DFT results

formula	symmetry	system	functional	remark	result
Ti2SiGeN4O2	P1	+1% biaxial strain in the (001) plane, other dimensions held	r²SCAN+rVV10	-	hole eff. mass (directional harmonic avg.) 1.752 m_0
YIn2N3	#164	-	PBEsol	doubtful	hole eff. mass (directional harmonic avg.) 0.654 m_0
In3AlB2N6	#8	at a pressure of 5 GPa	PBEsol	-	hole eff. mass (directional harmonic avg.) 0.429 m_0
Ti4PdPt3Ge4	#215	-	GLLB-SC	-	hole eff. mass (directional harmonic avg.) 0.669 m_0
SrAl2TiO6	#121	-	PBEsol	-	hole eff. mass (directional harmonic avg.) 1.009 m_0
Pb7Bi4Se13	C2/m	-0.5% uniaxial strain along [100]	LDA	-	hole eff. mass (directional harmonic avg.) 0.923 m_0; strain energy E_s 0.100 meV/atom; longitudinal stress in uniaxial tension (+) or compression (−) -0.230 GPa
vacancy-ordered double perovskite Cs2TeCl6	-	under uniaxial strain of -2.4% in the [110] direction	PBE	doubtful	hole eff. mass (directional harmonic avg.) 2.507 m_0
W4Se7S	Cm	-3% biaxial strain in the (001) plane, other dimensions held	GFN1-xTB (tight binding)	-	hole eff. mass (directional harmonic avg.) 0.613 m_0; strain energy E_s 17.26 meV/atom; mean in-plane stress (negative in compression) -5.570 GPa
AlBN2	#115	(110) biaxial strain, ε = +1%	PBE	-	hole eff. mass (directional harmonic avg.) 0.690 m_0; strain energy E_s 2.240 meV/atom; mean in-plane stress (negative in compression) 4.442 GPa
Sr2AlNbO6	P4/mmm	-3% biaxial strain in the (100) plane, other dimensions held	rSCAN	doubtful	hole eff. mass (directional harmonic avg.) 1.240 m_0
MgZnO2	#160	(10-10) biaxial strain, ε = -0.75%	r2SCAN	doubtful	hole eff. mass (directional harmonic avg.) 0.850 m_0
In3Al5Sb8	#8	-	PBEsol	-	hole eff. mass (directional harmonic avg.) 0.110 m_0